Calculated properties

| Formula | Space group | Method | Remark | ΔE_mix vs. I-42d GeSe2 and I-42d SnSe2 [meV atom⁻¹] |
|---|---|---|---|---|
| SnGeSe4 | C2 | PBEsol+D3(BJ) | doubtful: it includes the strain energy of another functional's geometry | -0.800 |